DFT results

Calculations on TiWO$_5$ [I4mm] with GGA-PBEsol (remark: doubtful) yield an orientationally averaged effective hole mass (harmonic average) of 1.434 m_0.
Calculations on WMoO$_6$ [P2$_1$/m] with rev-vdW-DF2 yield an orientationally averaged effective hole mass (harmonic average) of 1.769 m_0.
With DFT-LDA, we obtain for WMoSe$_4$ [P$\bar{6}$m2] (+2% biaxial (0001) strain at constant perpendicular cell length) an orientationally averaged effective hole mass (harmonic average) of 0.805 m_0.
Calculations on Li$_2$SbNbO$_6$ [R$\bar{3}$] (uniaxial strain ∥ [11$\bar{2}$0]: +1%) with GGA-PBEsol (remark: doubtful) yield an orientationally averaged effective hole mass (harmonic average) of 2.070 m_0.
Calculations on Ruddlesden-Popper Sr2ZrO4 [I4/mmm] (at 4 GPa) with GGA-PBEsol yield an orientationally averaged effective hole mass (harmonic average) of 1.465 m_0.
Calculations on Pb$_2$ZrSnO$_6$ [R3m] (+1.6% equibiaxial strain in (0001)) with DFT-LDA yield an orientationally averaged effective hole mass (harmonic average) of 0.849 m_0 and an average in-plane normal stress (+ tensile, − compressive) of 4.379 GPa.
Calculations on SrSn$_3$O$_4$ [Cm] with rev-vdW-DF2 yield an orientationally averaged effective hole mass (harmonic average) of 1.169 m_0.
With GGA-PBEsol, we obtain for Na3AsS4 [P-421c] an orientationally averaged effective hole mass (harmonic average) of 1.019 m_0.
With TPSS, we obtain for TlMnF3 [Pm-3m] (remark: doubtful) an orientationally averaged effective hole mass (harmonic average) of 3.192 m_0.
Calculations on PbHgS$_2$ [R3m] with PBE+D3(BJ) yield an orientationally averaged effective hole mass (harmonic average) of 0.476 m_0.
With GLLB-SC, we obtain for SnSSe [Cc] (uniaxial strain ∥ [010]: +0.8%) (remark: doubtful) an orientationally averaged effective hole mass (harmonic average) of 0.689 m_0.
Calculations on HfZr$_2$TiO$_8$ [P$\bar{4}$m2] with PBEsol+U (remark: doubtful) yield an orientationally averaged effective hole mass (harmonic average) of 1.181 m_0.
Calculations on defect stannite ZnGa$_2$Se$_4$ with DFT-LDA yield an orientationally averaged effective hole mass (harmonic average) of 0.241 m_0.
Calculations on CTi$_2$O$_6$ [C2] with GGA-PBEsol (remark: doubtful) yield an orientationally averaged effective hole mass (harmonic average) of 3.371 m_0.
With GGA-PBE, we obtain for NaLaSn$_2$O$_6$ [P4/mmm] (remark: doubtful) an orientationally averaged effective hole mass (harmonic average) of 1.911 m_0.
Calculations on MgGa$_2$N$_2$ [R$\bar{3}$m] with GGA-PBE yield an orientationally averaged effective hole mass (harmonic average) of 0.285 m_0.
Calculations on Ta$_3$VO$_{10}$ [Pm] (+1.5% equibiaxial strain in (001)) with GGA-PBEsol yield an orientationally averaged effective hole mass (harmonic average) of 2.907 m_0, an energy difference ΔE with respect to the unstrained lattice of 4.659 meV per atom and an average in-plane normal stress (+ tensile, − compressive) of 3.949 GPa.
With AM05, we obtain for TiGeSiO$_6$ [P2] (remark: doubtful) an orientationally averaged effective hole mass (harmonic average) of 2.574 m_0.
With GGA-PBE, we obtain for Sc$_2$In$_2$AlN$_5$ [R3m] (remark: doubtful) an orientationally averaged effective hole mass (harmonic average) of 0.562 m_0.
Calculations on W$_2$Mo$_2$S$_3$Se$_5$ [Cm] (+2% equibiaxial strain in (100)) with GFN1-xTB (tight binding) yield an orientationally averaged effective hole mass (harmonic average) of 1.255 m_0.
With r²SCAN, we obtain for γ-CuI [F-43m] (-1.5% biaxial strain in the (111) plane) an orientationally averaged effective hole mass (harmonic average) of 0.526 m_0, an energy difference ΔE with respect to the unstrained lattice of 3.137 meV per atom and an average in-plane normal stress (+ tensile, − compressive) of -1.196 GPa. When unstrained CuI (F-43m) is measured, the hole mass is 1.4 m_e (from emission band temperature shift, exciton-electron collision emission).
Calculations on ZrSi$_2$O$_6$ [C222] (fixed GeSi$_2$O$_6$ cell) with GGA-PBEsol yield an orientationally averaged effective hole mass (harmonic average) of 2.391 m_0.
Calculations on CdHgCl$_4$ [C2/m] with RPBE yield an orientationally averaged effective hole mass (harmonic average) of 1.312 m_0.
Calculations on CsRbPdBr5F [Imm2] with r²SCAN (remark: doubtful) yield an orientationally averaged effective hole mass (harmonic average) of 1.152 m_0.
With GGA-PBEsol, we obtain for TiSiC2 [P3m1] (-1.5% biaxial strain in the (11-20) plane, other dimensions held) an orientationally averaged effective hole mass (harmonic average) of 0.567 m_0, an energy difference ΔE with respect to the unstrained lattice of 8.421 meV per atom and an average in-plane normal stress (+ tensile, − compressive) of -7.207 GPa.
With MS2, we obtain for rocksalt KF (at 12 gigapascals) (remark: doubtful) an orientationally averaged effective hole mass (harmonic average) of 2.568 m_0.
With GGA-PBEsol, we obtain for Zn$_4$Te$_3$S [P$\bar{4}$3m] (-0.8% equibiaxial strain in (001)) an orientationally averaged effective hole mass (harmonic average) of 0.204 m_0, an energy difference ΔE with respect to the unstrained lattice of 0.989 meV per atom and an average in-plane normal stress (+ tensile, − compressive) of -0.592 GPa.
Calculations on rosiaite-type PbSb$_2$O$_6$ (+2.4% equibiaxial strain in (10$\bar{1}$0)) with rev-vdW-DF2 yield an orientationally averaged effective hole mass (harmonic average) of 0.710 m_0, an energy difference ΔE with respect to the unstrained lattice of 7.720 meV per atom and an average in-plane normal stress (+ tensile, − compressive) of 3.162 GPa.
With r²SCAN, we obtain for Cd$_6$TeS$_3$Se$_2$ [Cm] (remark: doubtful) an orientationally averaged effective hole mass (harmonic average) of 0.381 m_0.
With DFT-LDA, we obtain for Ba$_3$HfTi$_2$O$_9$ [P4/mmm] (at 3 gigapascals) (remark: doubtful) an orientationally averaged effective hole mass (harmonic average) of 1.149 m_0.
With GGA-PBE, we obtain for BeSc3PS4 [P-43m] an orientationally averaged effective hole mass (harmonic average) of 1.131 m_0, an isotropic shear modulus μ (Hill approximation) of 33.81 GPa, a modulus of elasticity (Hill average) of 89.03 GPa, an elastic stiffness c11 of 108.2 GPa and an elastic stiffness c12 of 67.16 GPa.
With SCAN, we obtain for HfSn$_3$O$_8$ [Cmmm] (at 1.5 gigapascals) an orientationally averaged effective hole mass (harmonic average) of 0.983 m_0.